Computed values

- C14H11O4Rb (C2/c): r²SCAN+rVV10 atomic volume 10.3 Å3/atom
- LaAu2Al5 (Immm): r²SCAN atomic volume 19.3 Å3/atom